First-principles data

According to PBEsol, ScCu₂InO₄ in #12 has a V/N of 13.1 Å³/atom.
At the r2SCAN level, MoPdSi in #216 shows a V/N of 17.1 Å³/atom.
At the PET-OMat-S (machine-learned potential) level, FeIn₂S₄ in #227 shows a V/N of 21.7 Å³/atom.
At the PBEsol level, In₂AlAs₃ in #119 shows a G_Hill of 30.21 GPa, a VRH Young's modulus of 77.76 GPa, an elastic stiffness c11 of 108.3 GPa, an elastic stiffness c12 of 27.75 GPa and an elastic stiffness c13 of 47.45 GPa.
According to PBEsol, SrPbHfTiO₆ in #82 has a computed VBM–CBM gap of 2.52 eV.
According to HSE06@PBE, InGa2AlP4 in Pm (-1% uniaxial strain along [001]) has a computed minimum direct energy gap of 2.038 eV.
At the PBE level, tetragonal PbTiO3 in P4mm (remark: doubtful: it relaxed to a cell whose proportions differ from the given one's by over 8%) shows a lowest q = 0 optical phonon frequency ν_opt (minus sign if imaginary) of 96.84 cm⁻¹.
At the PET-MAD-S 1.6 (machine-learned potential) level, PtSnO₂ in #166 shows a G_Hill of 26.46 GPa, a VRH Young's modulus of 74.65 GPa, an elastic stiffness c11 of 156.9 GPa, an elastic stiffness c12 of 97.42 GPa, an elastic stiffness c13 of 131.2 GPa and an elastic stiffness c33 of 327.7 GPa.
At the PBEsol level, ScInN₂ in #123 (at 6 gigapascals) shows a V/N of 11.7 Å³/atom.
According to r2SCAN+rVV10, GaBNP in #156 has an a-axis length of 2.574 Å, a cell length c of 9.191 Å, a mass density of 3.951 g/cm3 and an average distance from each atom to its closest neighbor of 2.030 Å.
At the MACE-MPA-0+D3(BJ) (machine-learned potential) level, Gd₂O₂Te in #139 shows a lowest q = 0 optical phonon frequency ν_opt (minus sign if imaginary) of 59.61 cm⁻¹.
At the PBEsol level, BaSiO3 in Amm2 (-2% biaxial strain in the (001) plane) shows a computed VBM–CBM gap of 3.41 eV.